First-principles data

Task: estimate the rMS-RPBEl result for AgSbS$_{2}$ (P4mm, no. 99).
Answer: formation energy -0.02 eV per atom
When AgSbS2 (phase not stated) is measured, the formation enthalpy is -0.267 eV/atom (298 K, EMF).

Q: What does DFT-r2SCAN give for titanium-site manganese (4-fold site) in Ti$_{8}$C$_{4}$N (R-3m, no. 166) (1 out of 16)?
A: The average DOS within approximately ±0.4 eV of the Fermi level is 0.467 states/eV per atom, the spin polarization near the Fermi level is 4.94 %, the net spin magnetic moment per cell is 3.146 Bohr magnetons and the largest single-site spin moment (m$_{max}$) is 2.786 Bohr magnetons.

Q: What does DFT-HSE06 give for a (001)-oriented LiAlSi$_{2}$O$_{6}$ surface (C2/c, no. 15) (slab thickness = 7.4 Å)?
A: The electron affinity χ is 2.43 eV.

Q: What does r²SCAN+SOC give for a neutral zinc vacancy (site 2 of 3) in Sr$_{5}$Zn$_{6}$ (Cmmm, no. 65) (33-atom supercell)?
A: The average DOS within approximately ±0.4 eV of the Fermi level is 0.809 states/eV per atom.

Q: What does DFT-HSE06 give for AuAg$_{4}$Sn (Amm2, no. 38) (remark: doubtful: it includes the strain energy of another functional's geometry)?
A: The formation energy is -0.01 eV per atom.

Q: What does DFT-PBEsol give for a (010)-oriented SrPt$_{2}$InSb surface (P2$_{1}$/m, no. 11) (slab thickness = 9.0 Å)?
A: The average DOS within approximately ±0.2 eV of the Fermi level is 0.519 states/eV per atom.

Q: What does MS-B86bl give for bismuth-site tin in Fr$_{2}$AgBiI$_{6}$ (Fm-3m, no. 225) (1 out of 4) (remark: doubtful: it includes the strain energy of another functional's geometry)?
A: The substitution energy E$_{sub}$ is 0.13 eV.

Task: estimate the DFT-PBEsol result for V$_{3}$Mo (Cmcm, no. 63).
Answer: Debye temperature derived from elastic moduli 349.7 K

Task: estimate the DFT-PBEsol result for Sr$_{4}$Ag (Fdd2, no. 43).
Answer: average DOS within approximately ±0.2 eV of the Fermi level 0.917 states/eV per atom

Q: What does HSE12 give for a (10-10)-oriented Ca$_{3}$Pd$_{2}$Ga$_{3}$Ge surface (P-62m, no. 189) (slab thickness = 18.8 Å)?
A: The average DOS within approximately ±0.2 eV of the Fermi level is 0.265 states/eV per atom.

Task: estimate the DFT-r2SCAN result for tantalum-site titanium in Ta$_{2}$Ir$_{2}$Au (P4/mbm, no. 127) (12.5% Ti substitution).
Answer: cell length a 7.571 angstrom, lattice constant c 2.929 angstrom, average bond length at the dopant site (12 nearest neighbors) 2.877 angstrom and volume change per atom -0.648 %

Q: What does MACE-MPA-0 (machine-learned potential) give for Ag$_{2}$Te$_{2}$Se (C2/m, no. 12)?
A: The Voigt–Reuss–Hill shear modulus is 6.62 GPa, the Young's modulus E in the Hill approximation is 19.00 GPa, the VRH Poisson's ratio is 0.435, the longitudinal sound velocity v$_{l}$ (polycrystalline) is 2.924 km/s, the S-wave velocity of the polycrystalline material is 0.993 km/s and the Debye temperature derived from elastic moduli is 111.8 K.

Q: What does DFT-r2SCAN give for a (10-10)-oriented Hf$_{2}$Ni$_{4}$ZnAl surface (P-3m1, no. 164) (slab thickness = 3.5 Å)?
A: The surface energy is 2.67 J/m^2.

Q: What does mTASK give for Ta4Se7S (Pm)?
A: The theoretical band gap is 0.00 eV.

Q: What does DFT-PBEsol give for the (010) surface of Cs2Pb2STe2 (C2/m) (10.5 Å film)?
A: The electron affinity χ is 2.40 eV.

Task: estimate the SCAN+rVV10 result for GdInO$_{3}$ (P6$_{3}$cm, no. 185).
Answer: largest single-site spin moment (m$_{max}$) 6.833 Bohr magnetons

Task: estimate the DFT-HSE06 result for ordered SrMg$_{0.5}$Zn$_{0.5}$ (Fm-3m, no. 225).
Answer: average DOS within approximately ±0.2 eV of the Fermi level 0.681 states/eV per atom and Fermi-surface average of v$_{F}$ 5.753 10⁵ m/s

Task: estimate the HISS result for a (110) film of Ti2NbRu3 (about 9 Å thick ({110} on the underlying cubic axes), with Co for the outermost Ru).
Answer: average DOS within approximately ±0.2 eV of the Fermi level 0.408 states/eV per atom

Task: estimate the DFT-HSE06 result for a neutral Ca-on-Pd antisite (site 3 of 4) in Ca2Pd7GaP3 (I-4m2) (26-atom cell, from the pure elements) (remark: doubtful: it includes the strain energy of another functional's geometry).
Answer: formation energy E$_{f}$ 0.81 eV

Task: estimate the DFT-r2SCAN result for nitrogen-site silicon in Zr$_{2}$N$_{2}$Se (P6$_{3}$/mmc, no. 194) (1 out of 16) (remark: doubtful: the moment doesn't fit the electron count, so bands are partly filled on this k-mesh).
Answer: net spin magnetic moment per cell 0.778 Bohr magnetons and largest single-site spin moment (m$_{max}$) 0.159 Bohr magnetons

Task: estimate the DFT-r2SCAN result for Cl substituting for Se in chalcopyrite CuInSe2 (I-42d) (1 in 16).
Answer: substitution energy E$_{sub}$ 0.72 eV

Q: What does PET-OMAD-S (machine-learned potential) give for Ag$_{2}$Te$_{3}$ (Immm, no. 71)?
A: The formation energy is 0.08 eV per atom.

Task: estimate the DFT-r2SCAN result for a (101)-oriented PdS surface (P4$_{2}$/mmc, no. 131) (slab thickness = 12.1 Å).
Answer: average distance from each atom to its closest neighbor 2.295 angstrom, height difference between the highest and lowest nuclei in the film 10.44 angstrom and shortest interatomic distance 2.242 angstrom

Q: What does SCAN+rVV10 give for a neutral sulfur vacancy (site 1 of 3) in ordered MoS$_{1.5}$Te$_{0.5}$ (P2/m, no. 10) (24 atoms per supercell, pure elements as reference) (remark: doubtful: it includes the strain energy of another functional's geometry)?
A: The formation energy E$_{f}$ is 3.57 eV.